At the rMS-RPBEl level, a neutral Cu<sub>Cd</sub> center in YbCu<sub>4</sub>Cd (F-43m) (24-atom cell, from the pure elements) (remark: doubtful: it includes the strain energy of another functional's geometry) shows a formation energy of 0.59 eV.

According to DFT-r2SCAN, a neutral Ti-on-Sr antisite in Sr2ZrTiO6 (I4/m) (30-atom cell) has a net spin moment of the cell of 2.002 μB and a largest spin moment on one atom of 0.921 μB.

At the DFT-r2SCAN level, an Y<sub>Lu</sub> center in LiLuNiSn (F-43m) (1 in 8) shows a lattice constant a of 6.433 Å, a mean distance from the doped site to its 8 nearest neighbours of 2.811 Å and a change in volume per atom of 0.639 %.

At the DFT-PBEsol level, Ti<sub>2</sub>WNi (P4/mmm) shows a volume of 14.4 Å³ per atom.

At the DFT-PBEsol level, Ru2CoNi3 (P3m1) (remark: without LO-TO splitting) shows a highest zone-center phonon of 295 cm⁻¹.

According to DFT-PBEsol, the (010) surface of Ga2AlAs3 (Cc) (3.5 Å film) has a surface energy of 0.54 J/m².

According to DFT-HSE06, a Se<sub>Te</sub> center in sulvanite-type copper tantalum telluride (1 in 16) has a theoretical widest gap near the Fermi level of 1.739 eV and a theoretical gap between filled and empty levels of 1.739 eV.

At the DFT-r2SCAN level, a neutral Va<sub>Pd</sub> center in PdAu<sub>3</sub>Ag<sub>5</sub>Sn<sub>3</sub> (P3m1) (48-atom cell) shows a density of states within about 0.4 eV of the Fermi level of 0.327 states/eV per atom.

At the DFT-PBEsol level, a Co<sub>Ni</sub> center (site 1 of 3) in Pd<sub>2</sub>Ni<sub>5</sub> (R-3m) (5% Co) shows a density of states within about 0.4 eV of the Fermi level of 1.439 states/eV per atom, a spin polarisation near the Fermi level of -65.99 %, a net spin moment of the cell of 17 μB and a largest spin moment on one atom of 1.931 μB.

In the lab, VO2 (P21/c) shows a work function of 4.81 eV. At the rMS-RPBEl level, the (110) facet of vanadium dioxide(R) (12.8 Å film) shows a work function of 5.36 eV.

According to DFT-PBEsol, the (101) facet of Ba<sub>2</sub>Ag (I4/mmm) (11.7 Å film) has a density of states within about 0.2 eV of the Fermi level of 1.101 states/eV per atom.

At the HSEsol level, a Fe<sub>Mn</sub> center in a sheet of manganese disulfide (14.3% Fe) (remark: doubtful: the k-mesh, or the interpolation on it, may be too coarse) shows a work function of 6.56 eV.

At the DFT (LDA) level, the (100) facet of Hf<sub>4</sub>RuRh<sub>3</sub> (I4/mmm) (11.3 Å film) shows a work function of 4.00 eV.

According to DFT-r2SCAN, a Ni<sub>Ir</sub> center in Ir<sub>2</sub>Rh<sub>7</sub> (P-31m) (1 in 6) has a substitution energy of 0.43 eV.

At the DFT-PBEsol level, an Al<sub>Sn</sub> center in Pd<sub>9</sub>NiSn<sub>2</sub> (P4/mmm) (1 in 4) (remark: doubtful) shows a substitution energy of -0.48 eV.

According to MACE-MPA-0 (machine-learned potential), a neutral Rh<sub>Zr</sub> center in HfZrMoRh (F-43m) (32-atom cell, from the pure elements) has a formation energy of 1.18 eV.

According to HSE06+D3(BJ), an As<sub>Ta</sub> center in 2H-tantalum diselenide (P6<sub>3</sub>/mmc) (1 in 8) (remark: doubtful: it includes the strain energy of another functional's geometry) has a substitution energy of 3.71 eV.

At the DFT-HSE06 level, the (11-20) surface of AgIn3 (P-6m2) (8.1 Å film) shows a theoretical band gap of 0.00 eV.

At the MACE-MPA-0 (machine-learned potential) level, AlIn<sub>3</sub>AsSb<sub>3</sub> (Cm) shows a bulk modulus of 45 GPa.

According to DFT-r2SCAN, a neutral In<sub>Cu</sub> center in copper indium telluride (R3m) (28-atom cell) has a mean outward shift of the defect site's first shell of neighbours of 0.220 Å and a largest shift of a host atom of 0.227 Å.

At the DFT-r2SCAN level, V2Ir3Zn (P4/mmm) shows a lattice constant a of 2.802 Å and a lattice constant c of 10.45 Å.

At the DFT-PBEsol level, the (001) facet of Ba<sub>2</sub>CaS<sub>3</sub> (Immm) (13.0 Å film) shows an electron affinity of 1.60 eV.

At the DFT-PBEsol level, Mn<sub>2</sub>GaGe (I4mm) (remark: without LO-TO splitting) shows a highest zone-center phonon of 392 cm⁻¹.

According to DFT-PBEsol, a neutral Va<sub>Ru</sub> center in RuRh<sub>3</sub>Al<sub>4</sub> (Pmmm) (32-atom cell, from the pure elements) has a formation energy of 2.01 eV.